r²SCAN+rVV10 shifted to the HSE06 gap run on (C10H10N2I)(PF6) (space group C2/m, #12) finished: direct optical absorption onset E_onset at 1 μm⁻¹ = 4.67 eV, theoretical onset–gap separation (E_onset − E_gap) = 0.00 eV, direct optical absorption onset E_onset at 10 μm⁻¹ = 4.70 eV, absorption coefficient at 589 nm from direct transitions = 0.00 per μm, ideal solar conversion efficiency of a 0.5 micron thick PV cell without phonon-assisted absorption = 0.0 %
r²SCAN run on Tl3Sc(PO4)2 (space group P-3m1, #164) finished: mean Tl Bader volume = 26.6 Å³, mean Sc Bader volume = 8.3 Å³, mean P Bader volume = 2.7 Å³, mean O Bader volume = 15.0 Å³
r²SCAN run on Y2CuGa2 (space group C2/m) finished: ratio of absorption cross-section to particle volume for a small sphere suspended in water at wavelengths of 400 to 700 nm = 21 μm²/μm³, ratio of absorption cross-section to particle volume for a small sphere suspended in water at wavelengths of 700 to 1350 nm = 6.2 μm²/μm³
r²SCAN run on La2Bi2Ti3O12 (space group Fmm2, #42) finished: stiffness matrix element C11 = 247 GPa, stiffness matrix element C12 = 61.2 GPa, stiffness matrix element C13 = 40.0 GPa, stiffness matrix element C22 = 136 GPa, stiffness matrix element C23 = 52.2 GPa, stiffness matrix element C33 = 228 GPa
r²SCAN run on ordered Sr0.5Ca0.5Mg2Pt (space group Amm2, #38) finished: L* = 82, redness (a*) = 1, b* (CIELAB color) = 6, CIELAB chroma C* = 6
r²SCAN+rVV10 run on PbSiH2F8 (space group C2/m) finished: H–F nearest-neighbor distance = 1.01 Å, Si–F nearest-neighbor distance = 1.69 Å, Pb–F nearest-neighbor distance = 2.48 Å
r²SCAN run on TbMnB4 (space group Pbam, #55) finished: N_5d(EF) of Tb in states/(eV·Tb atom) = 0.22, N_3d(EF) of Mn in states/(eV·Mn atom) = 0.80, N_2p(EF) of B in states/(eV·B atom) = 0.11
r²SCAN run on YMgRh4In2 (space group P4/mmm, #123) finished: L* = 76, redness (a*) = 4, b* (CIELAB color) = -1, CIELAB chroma C* = 4